Computed values

DFT (r2SCAN) gives the (010) Zr<sub>2</sub>GeO<sub>6</sub> surface (C2/c) an E<sub>vac</sub> − E<sub>VBM</sub> of 7.72 eV.

r2SCAN+rVV10 gives the (001) facet of VO(AsO<sub>4</sub>) (P2<sub>1</sub>/c) an E<sub>vac</sub> − E<sub>VBM</sub> of 8.83 eV.

r2SCAN+rVV10 predicts that the (001) ZnBe<sub>4</sub>Se<sub>5</sub> surface (P2<sub>1</sub>) has an E<sub>vac</sub> − E<sub>VBM</sub> of 6.17 eV.

DFT (r2SCAN) gives the (10-10) surface of Y2AuAlO5 (P31m) an E<sub>vac</sub> − E<sub>VBM</sub> of 4.50 eV.

r2SCAN+rVV10 predicts that the (111) surface of Cs3YF6 (Ia-3) has an E<sub>vac</sub> − E<sub>VBM</sub> of 7.04 eV.

DFT (r2SCAN) predicts that the (010) CuSiAsS surface (Pmn2<sub>1</sub>) has an E<sub>vac</sub> − E<sub>VBM</sub> of 4.60 eV.

r2SCAN+rVV10 gives the (011) surface of As2O5 (Pnma) an E<sub>vac</sub> − E<sub>VBM</sub> of 9.49 eV.

DFT (r2SCAN) predicts that the (001) Sr<sub>5</sub>Ru<sub>8</sub>O<sub>24</sub>(O<sub>2</sub>)<sub>2</sub> surface (P-1) has an E<sub>vac</sub> − E<sub>VBM</sub> of 4.81 eV.

r2SCAN+rVV10 gives the (01-12) K<sub>6</sub>CdAs<sub>2</sub>Se surface (R-3m) an E<sub>vac</sub> − E<sub>VBM</sub> of 2.41 eV.

r2SCAN+U+rVV10 gives the (01-12) LuCuO<sub>2</sub> surface (R-3m) an E<sub>vac</sub> − E<sub>VBM</sub> of 5.15 eV.

r2SCAN+rVV10 gives the (110) surface of AgBi2O2(PO4) (Pna21) an E<sub>vac</sub> − E<sub>VBM</sub> of 5.71 eV.

DFT (r2SCAN) predicts that the (100) Cu<sub>3</sub>ZnAlSnO<sub>6</sub> surface (C2) has an E<sub>vac</sub> − E<sub>VBM</sub> of 4.82 eV.

r2SCAN+U gives the (010) surface of Cu(NO3)2 (Cmc21) an E<sub>vac</sub> − E<sub>VBM</sub> of 7.87 eV.

DFT (r2SCAN) gives the (11-23) LaZn<sub>3</sub>As<sub>3</sub> surface (R-3) an E<sub>vac</sub> − E<sub>VBM</sub> of 4.33 eV.

DFT (r2SCAN) gives the (001) surface of CaLaYO4 (Pnma) an E<sub>vac</sub> − E<sub>VBM</sub> of 5.27 eV.

DFT (r2SCAN) gives the (30-31) surface of Dy4Be3Al3As9 (P-3m1) (remark: 4f levels left out) an E<sub>vac</sub> − E<sub>VBM</sub> of 4.50 eV.

DFT (r2SCAN) gives the (001) Mg<sub>2</sub>MoO<sub>5</sub> surface (C2/m) an E<sub>vac</sub> − E<sub>VBM</sub> of 7.71 eV.

DFT (r2SCAN) predicts that the (110) Li<sub>3</sub>Zn<sub>4</sub>NbS<sub>8</sub> surface (P-4) has an E<sub>vac</sub> − E<sub>VBM</sub> of 5.83 eV.

DFT (r2SCAN) gives the (10-10) InN surface an E<sub>vac</sub> − E<sub>VBM</sub> of 5.23 eV.

DFT (r2SCAN) gives the (111) Ba<sub>2</sub>CuNbO<sub>6</sub> surface (Fm-3m) an E<sub>vac</sub> − E<sub>VBM</sub> of 4.86 eV.

r2SCAN+rVV10 predicts that the (001) Cs<sub>2</sub>Cd<sub>3</sub>Te<sub>4</sub> surface (Ibam) has an E<sub>vac</sub> − E<sub>VBM</sub> of 3.09 eV.

DFT (r2SCAN) gives the (001) Ba<sub>3</sub>AgTeO<sub>6</sub>Cl surface (P2<sub>1</sub>/m) an E<sub>vac</sub> − E<sub>VBM</sub> of 4.09 eV.

DFT (r2SCAN) gives the (010) CdInAsTe surface (Pmn2<sub>1</sub>) an E<sub>vac</sub> − E<sub>VBM</sub> of 5.16 eV.

DFT (r2SCAN) gives the (110) Dy<sub>3</sub>GaO<sub>6</sub> surface (Cmc2<sub>1</sub>) (remark: 4f levels left out) an E<sub>vac</sub> − E<sub>VBM</sub> of 5.62 eV.

r2SCAN+rVV10 predicts that the (100) surface of Sn2SiSe4 (P212121) has an E<sub>vac</sub> − E<sub>VBM</sub> of 5.15 eV.

DFT (r2SCAN) gives the (0001) Ba<sub>3</sub>Sb<sub>2</sub>Te<sub>6</sub> surface (R-3c) an E<sub>vac</sub> − E<sub>VBM</sub> of 4.49 eV.

DFT (r2SCAN) gives the (0001) surface of Zn3B2N4 (R-3m) an E<sub>vac</sub> − E<sub>VBM</sub> of 5.17 eV.

DFT (r2SCAN) predicts that the (010) ZnAl<sub>4</sub>P<sub>2</sub>Se<sub>4</sub> surface (C222) has an E<sub>vac</sub> − E<sub>VBM</sub> of 5.36 eV.

DFT (r2SCAN) predicts that the (113) surface of Mg3B2N4 (Ccce) has an E<sub>vac</sub> − E<sub>VBM</sub> of 4.68 eV.

DFT (r2SCAN) predicts that the (010) Mg<sub>2</sub>SnSiN<sub>4</sub> surface (Pc) has an E<sub>vac</sub> − E<sub>VBM</sub> of 4.57 eV.

DFT (r2SCAN) predicts that the (01-12) BaZnS<sub>2</sub> surface (P3<sub>1</sub>21) has an E<sub>vac</sub> − E<sub>VBM</sub> of 5.36 eV.

DFT (r2SCAN) predicts that the (101) KNaLa<sub>2</sub>V<sub>2</sub>O<sub>8</sub> surface (P2<sub>1</sub>/m) has an E<sub>vac</sub> − E<sub>VBM</sub> of 2.08 eV.